Simulation summary

1. Mn₈Os₂SiGe (C2/m): HSEsol (remark: doubtful: it includes the strain energy of another functional's geometry) formation energy referenced to the Cmmm phases of Mn₄OsGe and Mn₄OsSi -4.021 meV per atom